First-principles data

HSE run on hexagonal BN, yttrium-on-boron substitution finished: distance from the Y atom to its nearest neighbour, N (charge +1) = 2.09 Å, displacement of the Y atom from the lattice site (charge +1) = 1.24 Å, distance from the Y atom to its nearest neighbour, N (charge 0) = 2.07 Å, displacement of the Y atom from the lattice site (charge 0) = 1.07 Å, distance from the Y atom to its nearest neighbour, N (charge -1) = 2.11 Å, displacement of the Y atom from the lattice site (charge -1) = 1.13 Å
HSE run on orthorhombic Ta3N5, yttrium-on-tantalum substitution, on the 4c site with 6 N neighbours at a mean 2.08 Å (remark: this charge state isn't settled) finished: distance from the Y atom to its nearest neighbour, N (charge -2) = 2.19 Å, displacement of the Y atom from the lattice site (charge -2) = 0.01 Å